DFT results

Within LDA, LaMgAl4 in F-43m is found to have a density of states within about 0.2 eV of the Fermi level of 0.914 states/eV per atom.

Within HSE12s, Sr6In2O in Fm-3m, no. 225 (+0.5% uniaxial deformation along [111]) is found to have a density of states within about 0.2 eV of the Fermi level of 1.046 states/eV per atom, an energy relative to the unstrained cell of 0.140 meV/atom and a uniaxial stress, positive in tension of 0.271 GPa.

Within GGA-PBEsol, Y2CoNi4Si3 in P-4m2, no. 115 (external pressure of 6 GPa) is found to have a density of states within about 0.2 eV of the Fermi level of 0.824 states/eV per atom, a spin polarisation near the Fermi level of -20.03 %, a largest spin moment on one atom of 1.396 μB, a magnetocrystalline anisotropy (positive for an easy axis) of -0.039 meV/atom, a magnetocrystalline anisotropy per volume (positive for an easy axis) of -0.452 MJ/m³ and an orbital moment of the most magnetic element of 0.096 μB.

MoIr3Al2 in P4/mmm, no. 123 was studied in HSE, where its density of states within about 0.2 eV of the Fermi level equals 0.129 states/eV per atom.

Nd2Co2Al in Immm, no. 71 (external pressure of 20 GPa) was studied in SOGGA (remark: doubtful: the average over energy may be far from the value at the Fermi level itself, and can even change the other way), where its density of states within about 0.2 eV of the Fermi level equals 2.952 states/eV per atom.

Within r²SCAN, In5N2Sb3 in Imm2, no. 44 (external pressure of 1 GPa) is found to have a density of states within about 0.2 eV of the Fermi level of 0.236 states/eV per atom.

Zr3Pt2Si4 in C2/m, no. 12 (+1.5% equibiaxial strain in (010)) was studied in revTPSS, where its density of states within about 0.2 eV of the Fermi level equals 0.303 states/eV per atom, its energy relative to the unstrained cell equals 5.433 meV/atom and its mean in-plane stress, positive in tension equals 3.386 GPa.

CoAuInSb in P2/m, no. 10 was studied in LDA, where its density of states within about 0.2 eV of the Fermi level equals 0.571 states/eV per atom.